VReSi₄(100) surface (C2/m), thickness t = 7.7 Å
functional: DFT (PBEsol)
workfunction: 4.50 eV

PtNi₃(100) surface (C2/m), thickness t = 4.2 Å
functional: DFT (PBE)
workfunction: 5.21 eV

CoNiSi4 (P4/mmm), (101) surface, 12.3 Å film
functional: DFT (PBEsol)
workfunction: 4.96 eV

Pd₂Ni₃(001) surface (C2/m), thickness t = 10.9 Å
functional: DFT (PBE)
workfunction: 4.84 eV

GeSiC(11-20) surface (P3m1), thickness t = 8.2 Å
functional: DFT (PBEsol)
workfunction: 4.58 eV

PdNiSi₂, (010)-cut slab, around 11 Å in thickness, indices relative to the ordered structure's axes
functional: DFT (PBEsol)
workfunction: 4.77 eV

AgSn₂(111) surface (Fm-3m), thickness t = 7.9 Å
functional: DFT (PBE)
workfunction: 4.04 eV

YAuPb (F-43m), (110) surface, 9.5 Å film
functional: DFT (PBE)
workfunction: 3.73 eV

Ru₂P (diruthenium phosphide) (Fm-3m), (111) face, thickness t = 9.5 Å
functional: vdW-DF
workfunction: 4.43 eV

CuSe2 (Pa-3), (001) surface, 6.0 Å film
functional: DFT (r2SCAN)
workfunction: 5.36 eV

CdO (cadmium oxide), (001)-cut slab, thickness ≈ 12 Å, Fe substituted for the outermost Cd
functional: revPBE
workfunction: 3.46 eV

AuInSn (R-3m), (0001) surface, 15.3 Å film
functional: PBE+D3(BJ)
workfunction: 4.06 eV

Fe₃Pt, (111)-cut slab, thickness ≈ 9 Å, Os substituted for the outermost Fe
functional: DFT (r2SCAN)
workfunction: 5.57 eV

Li₂AgCd, (110)-cut slab, thickness ≈ 9 Å, Cu substituted for the outermost Ag
functional: DFT (PBEsol)
workfunction: 3.71 eV

LuGa₃, (111)-cut slab, thickness ≈ 10 Å, In substituted for the outermost Ga
functional: DFT (PBEsol)
workfunction: 3.97 eV

Ni₃Fe, (111)-cut slab, thickness ≈ 10 Å, Co substituted for the outermost Ni
functional: DFT (PBE)
workfunction: 5.04 eV